DFT-PBEsol gives Cu<sub>2</sub>SiS<sub>3</sub> [Imm2] a formation energy of -0.49 eV/atom.
vdW-DF2 predicts that LaAuZn<sub>3</sub> [I4mm] (constrained to the SrAuZn<sub>3</sub> lattice) has a density of states within about 0.2 eV of the Fermi level of 0.807 states/eV per atom.
r²SCAN+rVV10 gives MgCdS<sub>2</sub> [R3m] a theoretical smallest direct gap of 2.392 eV.
DFT-HSE06 gives KNO<sub>3</sub> [Pmmn] a density of 2.309 g/cm³, a mean distance to the nearest neighbour of 1.564 Å, a lattice constant a of 5.501 Å, a lattice constant b of 5.505 Å, a lattice constant c of 4.800 Å and a mean distance from the K site to its 16 nearest neighbours of 3.137 Å. In experiments on KNO3 (Pnma), the density is 2.1 g/cm³ (specific gravity).